Simulation summary

Formula & Case & Theory & Remark & Result \\
\hline
a-Al2O3 (7.2 OH/nm²) & surface Al atom (bonded to 4 O; 3.0 Å below the adsorbate-free surface's top heavy atom) beside reacted Mo(NtBu)2(NMe2)2 (turned into C12H31MoN4 (with H from the slab, on O)), adsorbate coverage of 0.45 per nm² & PBEsol ΔSCF on r2SCAN+rVV10 geometries & its lab check passed, but had no case like this; one small patch, and a learned potential made the glass; the surface is metastable, as it has a lower form; other products may be lower & core-level Al 2p3/2 binding-energy shift (relative to the substrate's own line) 0.19 eV \\
pristine p(2×2)-reconstructed Ge(100) with buckled dimers & Al atom (bonded to 3 C, and to Ge of the surface) of intact adsorbed AlEt3, adsorbate coverage of 0.78 per nm² & PBEsol ΔSCF on r2SCAN+rVV10 geometries & not checked against measurements; at best metastable, as a reacted form is lower & core-level Al 2p3/2 binding-energy shift (relative to Al bonded to 3 C in gaseous AlEt3) -2.54 eV \\
Ru(0001) fully covered with fcc-site H & Al atom (bonded to 3 N, and to Ru of the surface) of intact adsorbed Al(NMe2)3, adsorbate coverage of 0.99 per nm² & PBEsol ΔSCF on r2SCAN+rVV10 geometries & not checked against measurements; a bond of the surface opens & core-level Al 2p3/2 binding-energy shift (relative to Al bonded to 3 N in gaseous Al(NMe2)3, after adding the adsorbate-free surface's work function) -0.80 eV \\
partially F-terminated AlN(0001) (three F to every four top Al atoms) & surface Al atom (bonded to F and 3 N; 1.7 Å below the adsorbate-free surface's top heavy atom) beside reacted SiMe3Cl (split into C3H9Si (on F) and Cl (on Al)), adsorbate coverage of 1.00 per nm² & r2SCAN ΔSCF on r2SCAN+rVV10 geometries & its lab check passed, but had no case like this; the slab has an unscreened polarization field; the slab's own field lowers the top's lines by roughly 0.55 eV against the substrate's; other products may be lower & core-level Al 2p3/2 binding-energy shift (relative to the substrate's own line) -0.39 eV; initial-state part of the Al 2p3/2 shift (relative to the substrate's own line) -0.81 eV \\
(111) face of TiN with a full O adlayer, one-third H-capped, occupying the positions of the missing next N layer & Al atom (in C2H6Al; bonded to 2 C, and to 2 O of the surface) of the adsorbed product of the step O-H* + AlMe3 → O-AlMe2* + CH4, adsorbate coverage of 1.08 per nm² & r2SCAN ΔSCF on r2SCAN+rVV10 geometries & not checked against measurements; an idealized termination; the product may have lower forms & core-level Al 2p3/2 binding-energy shift (relative to Al bonded to 3 C in gaseous AlMe3, after adding the adsorbate-free surface's work function) -2.16 eV; initial-state part of the Al 2p3/2 shift (relative to Al bonded to 3 C in gaseous AlMe3, after adding the adsorbate-free surface's work function) -0.20 eV; final-state (screening) part of the Al 2p3/2 shift (relative to Al bonded to 3 C in gaseous AlMe3, after adding the adsorbate-free surface's work function) -1.96 eV \\